DFT results

SrAu2Ga (R-3m); r²SCAN; average QTAIM atomic volume of Sr: 19.9 Å^3; average QTAIM atomic volume of Au: 28.5 Å^3; average QTAIM atomic volume of Ga: 17.9 Å^3